| Formula | System | Method | Remark | Mean bond length of N bound to 4 cations (at the polarization's positive face) [Å] | Mean Bader charge of N bound to 4 cations (at the polarization's positive face) [e] | Mean bond length of NH2 bound to 2 cations (at the polarization's positive face) [Å] | Mean Bader charge of NH2 bound to 2 cations (at the polarization's positive face) [e] |
|---|---|---|---|---|---|---|---|
| unsupported w-AlN(0001) film (P6_3mc, 6 cation layers) | 2×2 periodicity, ion pairs adsorbed at 1 per 33 Å², NH₂⁻ on the positive side and H⁺ on the negative side | r2SCAN+rVV10 | not checked against measurements; without spin, though a triplet is lower in r2SCAN+rVV10; it may have no barrier to the lower form; only metastable | 1.90 | -2.44 | 2.04 | -0.91 |